Computed values

Cu₄Ge₂S₃Se₃ in Pm by PET-OMAD-S (machine-learned potential) → total energy with respect to the Pmm2 configuration with 56% unlike-atom pairs 117.4 meV per atom